Calculations on Nb2W3 (No. 12) with GGA-PBEsol yield an average distance from the Nb site to its 8 nearest neighbors of 2.768 Å.
With GGA-PBE, we obtain for NbW3 (No. 10) an average distance from the Nb site to its 8 nearest neighbors of 2.780 Å.